Computed values

[rSCAN] MoSeTe [P-3m1, No. 164], isolated sheet, 1 layer (remark: doubtful): ionization potential (IP) = 4.95 eV
[PBEsol+D3] (10-11)-oriented T2-Al2MgC2 surface [P-3m1, No. 164], 7.9 Å film: ionization potential (IP) = 3.63 eV
[HSE06@PBE] TaNO [C2/m], (100) surface, 18.6 Å film: ionization potential (IP) = 7.64 eV
[HSE06] (110)-oriented B3 aluminium antimonide surface, 6.5 Å film: ionization potential (IP) = 5.36 eV; vs expt.: ionisation energy 5.22 eV (single crystal, (110) face, 2e+17 carriers per cm³, 300 K, p-type, photoemission threshold)
[r2SCAN+rVV10] BN (boron nitride) [Fmm2, No. 42], isolated sheet, 2 layers: ionization potential (IP) = 5.98 eV
[r²SCAN] ordered Mg0.5Cd0.5I2, neutral antisite magnesium on the cadmium sublattice in a sheet, 36-atom cell: ionization potential (IP) = 6.61 eV
[PBE+D3(BJ)] InB2N3, neutral nitrogen vacancy in a sheet, 24-atom cell: ionization potential (IP) = 4.01 eV
[PBE] AlGaSe2, sheet (remark: doubtful): ionization potential (IP) = 5.78 eV